We ran r2SCAN on tetragonal germanium monophosphide [I4mm] and found that its DOS at E<sub>F</sub> is 0.20 per eV per atom.
We ran r2SCAN on Hf4GaC2Te [P-6m2] and found that its L* is 73, its color coordinate a* is 3, its CIELAB b* is 6 and its CIELAB chroma is 7.
When beta-strontium carbodiimide is calculated with r2SCAN, the E<sub>form</sub> is -0.98 eV per atom. In experiments on SrCN2 (phase not stated), the formation enthalpy is -72.5 kcal/mol (298 K).
When Cs2Ba(O2)2 [I-42d] is calculated with r2SCAN shifted to the HSE06 gap, the long-wavelength refractive index is 1.73, the high-frequency relative permittivity is 2.99, the index of refraction at 589 nm is 1.76, the double refraction at long wavelengths is 0.067, the 589 nm birefringence is 0.067 and the Abbe number is 35.
When RbSeTe [C2] is calculated with r2SCAN+rVV10, the mean Bader effective charge Q<sub>B</sub> of Rb is 0.81 e, the mean Bader effective charge Q<sub>B</sub> of Te is -0.01 e and the mean Bader effective charge Q<sub>B</sub> of Se is -0.79 e.
When CaPd<sub>7</sub>Sb<sub>2</sub> [I4/mmm] is calculated with r2SCAN, the Fermi-level DOS projected onto Ca 3d orbitals (per eV per Ca atom) is 0.19, the Fermi-level DOS projected onto Pd 4d orbitals (per eV per Pd atom) is 0.19, the Fermi-level DOS projected onto Sb 5s orbitals (per eV per Sb atom) is 0.052 and the Fermi-level DOS projected onto Sb 5p orbitals (per eV per Sb atom) is 0.46.
When CrNi7As2Te2 [I4/mmm] is calculated with r2SCAN, the magnitude of the Cr spin magnetic moment with spin-orbit coupling is 2.58 μB and the total spin moment (SOC included) is 3.15 μB per formula unit.
When Mn<sub>12</sub>Nd [I-4m2] is calculated with r2SCAN, the net moment of the non-4f electrons is 0.00 μB per formula unit.